DFT results

## 4H-carborundum, diffusion of Si-site Te via Si vacancies, q = -2
r²SCAN results
remark: this method missed its lab check
migration barrier (within the (0 0 1) plane): 4.37 eV

## barium nickel copper phosphide Ba2NiCuP2 [#187], neutral Cu-site vacancy, in the copper-rich limit
r²SCAN results
unrelaxed formation energy: 1.17 eV
change of net moment: 0.0 μB